Simulation summary

Crystal  Case  Functional  Remark  Result
a-SiO₂ (4.1 OH/nm²)  band of the rock of CH2 bonded to C and Si (mixed with the rock of CH3 bonded to C; one mode per cell) at the reacting site after the step O-H* + Si(nPr)Cl3 → O-Si(nPr)Cl2* + HCl, 1.5 nm² supercell  DFT-PBEsol  not checked against measurements; one small patch, and a learned potential made the glass; the product may have lower forms; rough, from few k-points  IR intensity per cell summed over both in-plane directions 9.2 km/mol
clean 2×1-reconstructed Si(001) surface  band of the symmetric N-H stretch of NH2 bonded to Si (one mode per cell) at the reacting site after the step NH3(g) → NH2* + H* (at the two atoms of one dimer (bare Si and bare Si)), 2.4 nm² supercell  DFT-PBEsol  not checked against measurements; the product may have lower forms  infrared band strength per cell for out-of-plane polarisation 6.9 km/mol
NH₂/NH-terminated β-Si₃N₄(0001) (6.0 NH₂ nm⁻², 6.0 NH nm⁻²)  band of the Si-N stretch of NH2 bonded to Si (mixed with the motion of the slab's own bonds; one mode per cell) at the reacting site after the step N-H* + SiMe3(NMe2) → N-SiMe2(NMe2)* + CH4, 1.5 nm² supercell  DFT-PBEsol  not checked against measurements; the product may have lower forms  infrared band strength per cell for out-of-plane polarisation 12 km/mol